{"compound": "Ta3HfC4", "space_group": "No. 221", "method": "r2SCAN", "νH": 0.200, "polycrystalline P-wave velocity [km/s]": 6.726, "S-wave velocity of the polycrystalline material [km/s]": 4.120, "Debye temperature derived from elastic moduli [K]": 601.8}
{"compound": "RuTaS4", "space_group": "No. 14", "method": "MACE-MPA-0 (machine-learned potential)", "volume [A^3/atom]": 16.8}
{"compound": "Al2GaNP2", "space_group": "No. 156", "method": "PBE0", "calculated E_gap [eV]": 1.51}
{"compound": "CuGaInO4", "space_group": "No. 160", "system": "[11-20] axis strained uniaxially by -1.5%", "method": "PBEsol", "DOS near EF (about ±0.2 eV) [states/eV per atom]": 0.348, "spin polarisation in the vicinity of the Fermi level [%]": -82.35, "maximum site-projected spin moment [Bohr magnetons]": 0.592}
{"compound": "InGaAlP3", "space_group": "Imm2", "method": "PBE", "formation energy per atom [eV/atom]": -0.41}
{"compound": "AgCuO2", "space_group": "C2/m", "system": "-1% biaxial strain in the (001) plane", "method": "PBE", "DOS near EF (about ±0.2 eV) [states/eV per atom]": 0.305, "mean Fermi velocity ⟨vF⟩ [10⁵ m/s]": 1.933, "E_strain [meV atom⁻¹]": 1.280}
{"compound": "ZrHfO4", "space_group": "No. 65", "system": "shear strain of +4.5% between the [100] and [010] directions", "method": "PBE", "mean NN distance [Å]": 2.101, "shortest bond length from Hf to its first coordination sphere [Å]": 2.097, "maximum first-shell Hf–neighbour separation r_max [Å]": 2.100}
{"compound": "AlInPAs", "space_group": "No. 25", "system": "biaxially strained by -4.5% in the (001) plane", "method": "PBEsol", "E_strain [meV atom⁻¹]": 32.24, "mean biaxial stress (tension positive) [GPa]": -5.024}
{"compound": "AlB3N4", "space_group": "No. 25", "system": "at 8 GPa", "method": "TPSS", "calculated E_gap [eV]": 2.10}
{"compound": "hcp Ir", "method": "r2SCAN", "DOS near EF (about ±0.2 eV) [states/eV per atom]": 1.143, "mean Fermi velocity ⟨vF⟩ [10⁵ m/s]": 5.457}
{"compound": "B2 TaRu", "space_group": "No. 221", "method": "LDA", "DOS near EF (about ±0.2 eV) [states/eV per atom]": 1.565, "mean Fermi velocity ⟨vF⟩ [10⁵ m/s]": 3.336}
{"compound": "AlScYN3", "space_group": "No. 44", "system": "biaxially strained by +3.6% in the (001) plane", "method": "r2SCAN", "effective mass of electrons [m_e]": 0.36}
{"compound": "In", "space_group": "No. 166", "method": "PBEsol", "remark": "doubtful", "DOS near EF (about ±0.4 eV) [states/eV per atom]": 0.415}
{"compound": "fcc Cu", "method": "PBE", "incompressibility [GPa]": 144, "measured": "bulk modulus 137.8 GPa"}
{"compound": "Fe2Ni5", "space_group": "C2/m", "system": "+1.5% biaxial strain in the (001) plane", "method": "PBEsol", "calculated E_gap [eV]": 0.00}
{"compound": "BO2N", "system": "two-dimensional structure, -0.5% in-plane uniaxial strain perpendicular to the shortest lattice vector", "method": "LDA", "E_strain [meV atom⁻¹]": 0.250, "σ2D (uniaxial, tensile positive) [N/m]": -0.760}